Computed values

According to HSE12s, an indium atom occupying a magnesium lattice site (In_{Mg}) in CaMg₂Au₂ (space group I4/mmm) (1 in 10) has a density of electronic states g(E) within roughly 0.4 eV on either side of the Fermi level of 0.382 states/eV per atom.